Q: What does PBEsol give for a substitutional Sc dopant in body-centered cubic vanadium (1 in 32)?
A: The ΔE$_{sub}$ is 1.38 eV.

Task: estimate the HSE06 result for the (100) surface of Pu$_2$Ni$_2$Sn (P4/mbm) (7.0 Å film) (remark: not the ground state).
Answer: net magnetic moment μ 2.11 μ_B/atom

Task: estimate the r2SCAN result for the (10$\bar{1}$1) surface of MnFe$_6$Ge$_6$ (P6/mmm) (3.8 Å film).
Answer: N(E) within ~0.2 eV of E$_F$ 0.511 states/eV per atom, spin polarisation near the Fermi level -4.06 % and max. atomic spin moment m$_s$ 4.014 μB

Task: estimate the PBEsol result for a (110) film of RhPt2Ni2Al5 (about 8 Å thick (on the ordered crystal's own axes), with Ag for the outermost Pt).
Answer: work function 4.79 eV

Task: estimate the MACE-MPA-0 (machine-learned potential) result for FeNi$_2$B$_2$ (C2/m) (remark: doubtful: it relaxed to a cell whose proportions differ from the given one's by over 8%).
Answer: cell volume per atom 8.8 Å^3/atom

Q: What does HSE06 give for a neutral vacant Ru site (site 2 of 2) in Ti$_5$Ru$_4$Ga (P4/mmm) (40-atom cell, from the pure elements) (remark: doubtful: it includes the strain energy of another functional's geometry)?
A: The energy of formation is 2.72 eV.

Q: What does r2SCAN+rVV10 give for fcc copper?
A: The N(E) within ~0.4 eV of E$_F$ is 0.282 states/eV per atom.

Q: What does PBEsol give for Y$_2$AgSe (Cmcm)?
A: The formation enthalpy is -1.10 eV/atom.

Q: What does r2SCAN give for Sc$_6$BiSe$_3$ (P2$_1$/m)?
A: The formation enthalpy is -1.22 eV/atom.

Q: What does r2SCAN give for a neutral In vacancy in InAl3P4 (P-4m2) (64-atom cell)?
A: The total magnetic moment per cell is 1 μB and the max. atomic spin moment m$_s$ is 0.133 μB.

Q: What does HSE06 give for the (110) surface of ZrPdAg (I4mm) (4.9 Å film)?
A: The work function is 4.03 eV.

Task: estimate the MACE-MPA-0 (machine-learned potential) result for MnCu$_3$Fe$_6$Al$_6$ (C2).
Answer: cell volume per atom 12.3 Å^3/atom

Q: What does PBEsol give for Pt<sub>4</sub>Sc<sub>2</sub>PrLaGe<sub>4</sub> (C2/m, monoclinic)?
A: The formation enthalpy is -1.11 eV/atom.

Q: What does LDA give for the (100) surface of Mg2CdZnO4 (I-42m) (9.4 Å film)?
A: The ionization potential (IP) is 6.32 eV.

Task: estimate the HSE06 result for a neutral native Bi interstitial in Bi$_3$O$_4$Br (P4/mmm) (32-atom cell, from the pure elements) (remark: doubtful: it includes the strain energy of another functional's geometry).
Answer: energy of formation 5.50 eV

Task: estimate the HSE06 result for the (11$\bar{2}$0) surface of CaAu$_2$AgZn$_2$ (P$\bar{3}$m1) (8.9 Å film) (remark: doubtful).
Answer: N(E) within ~0.2 eV of E$_F$ 0.360 states/eV per atom